{"compound": "NbRu₂Ti", "space_group": "P4/mmm, #123", "system": "(110) surface, 6.5 Å film", "method": "PBEsol", "surface energy [J/m²]": 2.58}
{"compound": "Ti2NCl", "space_group": "P-6m2", "system": "(11-20) surface, 9.0 Å film", "method": "PET-OMAD-S (machine-learned potential)", "surface energy [J/m²]": 1.13}
{"compound": "SnGeN2", "space_group": "Ima2", "system": "(010) surface, 3.8 Å film", "method": "PBEsol", "surface energy [J/m²]": 1.23}
{"compound": "GeSi₃Ta₂", "space_group": "Amm2, #38", "system": "(010) surface, 7.0 Å film", "method": "PET-OMat-S (machine-learned potential)", "surface energy [J/m²]": 1.79}